Calculated properties

Formula  Space group  System  Method  Remark  Result
(001)-oriented tetragonal CoCu2 surface  I4/mmm  thickness t = 5.6 Å  GGA-PBE  -  density of states within about 0.2 eV of the Fermi energy 0.877 states/eV per atom; spin polarization P close to the Fermi level -59.25 %; maximum site-projected spin moment 1.678 Bohr magnetons
(010)-oriented monoclinic CoP2 surface  P21/c  thickness t = 5.5 Å  GGA-PBE  -  mean NN distance 2.174 Å; film thickness (nucleus to nucleus) 4.168 Å; minimum nearest-neighbour distance 2.151 Å
hexagonal Ti12In2GaSn  P-6m2  -  GGA-PBEsol  doubtful: the cell and its end members may not have kept one structure  Ti6InGa–Ti6InSn mixing energy (P-6m2 endmembers as reference) -1.151 meV atom⁻¹
tetragonal LaCu2Ge2  I4/mmm  -  GGA-PBE  -  density of states within about 0.4 eV of the Fermi energy 0.282 states/eV per atom
trigonal Pb3Zr2TiO9  P3m1  -  SevenNet-0 (machine-learned potential)  -  formation energy from the elements -2.42 eV atom⁻¹
rhombohedral Hf2NbTi2C5  R3m  boron atom occupying a carbon lattice site (site 2 of 5), with 6.67% boron  GGA-PBE  -  lattice parameter a 3.191 Å; lattice parameter c 38.88 Å; mean dopant–neighbour distance over the 6 closest atoms 2.292 Å; relative variation of the volume per atom 0.679 %
(100)-oriented PbFCl-type SmOCl surface  -  thickness t = 3.9 Å  GGA-PBEsol  -  magnetization M 1.67 Bohr magnetons per atom
trigonal PbSi3C3Sn  P3m1  2D slab, 2-layer slab  rev-vdW-DF2  doubtful  workfunction 4.28 eV